- Zr2S (P63/mmc), +1.5% uniaxial strain along [0001]: HSE06 lowest optical-branch frequency at the BZ center (negative for an imaginary mode) 86.32 1/cm
- CaSn2 (No. 164), +3% axial strain in the [11-20] direction: PET-OMat-S (machine-learned potential) lowest optical-branch frequency at the BZ center (negative for an imaginary mode) 118.7 1/cm
- ScTi2Al4 (No. 139): PBEsol lowest optical-branch frequency at the BZ center (negative for an imaginary mode) 126.7 1/cm, phonon contribution to the basal-plane electrical resistivity at 300 K 38.79 uOhm cm, phonon-limited resistivity along the c axis at 300 K 22.66 uOhm cm, total EPC strength λ 0.321, average distance an electron travels between collisions at 300 K 4.868 nm
- Cu6SnWSe4S4 (No. 44): PET-MAD-S 1.6 (machine-learned potential) lowest optical-branch frequency at the BZ center (negative for an imaginary mode) 51.82 1/cm
- InSbO2 (No. 166): MACE-MPA-0 (machine-learned potential) lowest optical-branch frequency at the BZ center (negative for an imaginary mode) 62.67 1/cm
- AuCu I, [110] axis strained by +2%, remaining dimensions unchanged: rVV10+SOC lowest optical-branch frequency at the BZ center (negative for an imaginary mode) 125.7 1/cm
- Li2ZnSnSe2Te2 (No. 5), lattice parameters set to Li2CdSnSe2Te2 values: r²SCAN lowest optical-branch frequency at the BZ center (negative for an imaginary mode) 60.93 1/cm
- Sc2SbAsO6 (No. 160), -1.6% equibiaxial strain in (10-10): PBEsol lowest optical-branch frequency at the BZ center (negative for an imaginary mode) 28.46 1/cm